Simulation summary

| compound | space group | case | theory | remark | heat of formation [eV per atom] | measured |
|---|---|---|---|---|---|---|
| RuCoNi2Si8 | P4mm | - | PW91 | doubtful: it includes the strain energy of another functional's geometry | -0.32 | - |
| Sc2BiRuO6 | R3 | - | DFT (PBEsol) | - | -2.26 | - |
| Ga2AlN3 | Cm | - | MACE-MPA-0 (machine-learned potential) | - | -0.84 | - |
| ZrNbN2 | P-6m2 | - | PET-OMat-S (machine-learned potential) | - | -1.33 | - |
| Cd3Se2Te | P63mc | - | DFT (PBEsol) | - | -0.48 | - |
| NdRh3C | Pm-3m | - | DFT (PBEsol) | doubtful | -0.06 | - |
| Au4OS | P-43m | - | rSCAN | doubtful: it includes the strain energy of another functional's geometry | -0.02 | - |
| fluorite-type MgF2 | - | - | SevenNet-0 (machine-learned potential) | - | -3.34 | MgF2 (P42/mnm): formation enthalpy -1123.4 kJ/mol (298 K) |
| Mn2Fe3 | C2/m | - | DFT (PBE) | - | 0.08 | - |
| TaPtTe4 | P2/m | - | DFT (PBE) | doubtful: it includes the strain energy of another functional's geometry | -0.22 | - |
| SnReS3Se | P3m1 | - | r2SCAN+D3(BJ)-ATM | doubtful: it includes the strain energy of another functional's geometry | -0.23 | - |
| HgSiSb2 | R3m | - | DFT (PBE) | - | 0.22 | - |
| SnGe4Si | C2 | - | DFT-LDA | doubtful: it includes the strain energy of another functional's geometry | 0.13 | - |
| InB4N3As2 | Cm | - | r2SCAN+D3(BJ) | - | -0.21 | - |
| cubic CaRuO3 | - | - | r2SCAN meta-GGA | - | -1.93 | - |
| Nd2Au2GaBi | P-6m2 | - | PET-OMat-S (machine-learned potential) | - | -0.68 | - |
| Nb2SiS | Imm2 | - | SevenNet-0 (machine-learned potential) | - | -0.74 | - |
| SnSi2O6 | C2 | - | DFT (PBEsol) | - | -2.34 | - |
| PdPtGeSi | P4mm | - | SCAN | doubtful: it includes the strain energy of another functional's geometry | -0.54 | - |
| alpha-NiS | P63/mmc | - | rSCAN | - | -0.37 | formation enthalpy -92.8 kJ/mol (NiAs type, 298 K) |
| ordered Hg0.5Zn0.5Se | P-3m1 | - | rev-vdW-DF2 | - | -0.26 | - |
| ordered Sn0.25Ge0.75S | Cm | - | PET-OMAD-S (machine-learned potential) | - | -0.34 | - |
| TaNb2VO10 | P-4 | - | DFT (PBE) | doubtful: it includes the strain energy of another functional's geometry | -2.59 | - |
| RuNiGa2 | P4/mmm | - | revPBE | - | -0.32 | - |
| Hf5CN4 | R-3m | - | DFT (PBE) | - | -1.63 | - |
| Ga3PAs2 | P3m1 | - | r2SCAN meta-GGA | - | -0.47 | - |
| Cd2OTe | P3m1 | - | DFT (PBE) | doubtful | -0.50 | - |
| Mo6AlSi | Pm-3 | - | SCAN | doubtful: it includes the strain energy of another functional's geometry | -0.28 | - |
| SrNi4Ge2 | I4/mcm | - | DFT (PBE) | - | -0.34 | - |
| BaPbSn2O6 | Cm | - | DFT-LDA | doubtful: it includes the strain energy of another functional's geometry | -2.13 | - |
| Hf4CN3 | C2/m | C2/m ordering, 46% unlike pairs | SCAN | doubtful: it includes the strain energy of another functional's geometry | -1.81 | - |
| Sn6SiC3 | R3m | - | PET-OMAD-S (machine-learned potential) | doubtful: it includes the strain energy of another functional's geometry | 0.43 | - |